r2SCAN+U run on BaCoO2 (P3121) finished: maximum spin polarization of the current over all directions = 0.00 %, max. AM spin splitting = 0.00 eV, mean altermagnetic band splitting = 0.000 eV
r2SCAN+U run on szmikite (MnSO4·H2O) finished: maximum spin polarization of the current over all directions = 0.00 %, max. AM spin splitting = 0.00 eV, mean altermagnetic band splitting = 0.000 eV, altermagnetic (AM) stabilisation energy ΔE = min(E_non-AM) − min(EAM) = -1.6 meV per magnetic atom
r2SCAN+U run on CoTeO4 (P21/c) (remark: not an altermagnet) finished: maximum spin polarization of the current over all directions = 0.00 %, max. AM spin splitting = 0.00 eV, mean altermagnetic band splitting = 0.000 eV
r2SCAN+U run on Ti2TaO6 (C2/m) (remark: not an altermagnet) finished: maximum spin polarization of the current over all directions = 0.00 %, max. AM spin splitting = 0.00 eV, mean altermagnetic band splitting = 0.000 eV
r2SCAN+U+rVV10 run on Rb2VI4Cl2 (C2/m) (remark: not an altermagnet) finished: maximum spin polarization of the current over all directions = 0.00 %, max. AM spin splitting = 0.00 eV, mean altermagnetic band splitting = 0.000 eV
r2SCAN run on YbBO3 (R-3c) (remark: not an altermagnet, but too close in energy to one to be ranked) finished: maximum spin polarization of the current over all directions = 0.00 %, max. AM spin splitting = 0.00 eV, mean altermagnetic band splitting = 0.000 eV
r2SCAN+U run on V2NF3 (P4/mmm) (remark: not an altermagnet) finished: maximum spin polarization of the current over all directions = 0.00 %, max. AM spin splitting = 0.00 eV, mean altermagnetic band splitting = 0.000 eV
r2SCAN run on CoIr (P63/mmc) (remark: not an altermagnet) finished: maximum spin polarization of the current over all directions = 0.00 %, max. AM spin splitting = 0.00 eV, mean altermagnetic band splitting = 0.000 eV
r2SCAN run on Cr2ZrO4 (I41/a) (remark: not an altermagnet) finished: maximum spin polarization of the current over all directions = 0.00 %, max. AM spin splitting = 0.00 eV, mean altermagnetic band splitting = 0.000 eV
r2SCAN+U run on K2MnO4 (potassium manganate(VI)) (Pnma) finished: maximum spin polarization of the current over all directions = 0.00 %, max. AM spin splitting = 0.00 eV, mean altermagnetic band splitting = 0.000 eV, altermagnetic (AM) stabilisation energy ΔE = min(E_non-AM) − min(EAM) = -0.4 meV per magnetic atom
r2SCAN run on CoIr3 (I4/mmm) (remark: not an altermagnet) finished: maximum spin polarization of the current over all directions = 0.00 %, max. AM spin splitting = 0.00 eV, mean altermagnetic band splitting = 0.000 eV
r2SCAN run on YCo (R-3m) (remark: not an altermagnet) finished: maximum spin polarization of the current over all directions = 0.00 %, max. AM spin splitting = 0.00 eV, mean altermagnetic band splitting = 0.000 eV
r2SCAN run on MnFeGe (P-3m1) (remark: not an altermagnet, but too close in energy to one to be ranked) finished: maximum spin polarization of the current over all directions = 0.00 %, max. AM spin splitting = 0.00 eV, mean altermagnetic band splitting = 0.000 eV
r2SCAN+U run on InVO3 (R3c) (remark: not an altermagnet) finished: maximum spin polarization of the current over all directions = 0.00 %, max. AM spin splitting = 0.00 eV, mean altermagnetic band splitting = 0.000 eV
r2SCAN run on FePtGa (P63/mmc) (remark: not an altermagnet) finished: maximum spin polarization of the current over all directions = 0.00 %, max. AM spin splitting = 0.00 eV, mean altermagnetic band splitting = 0.000 eV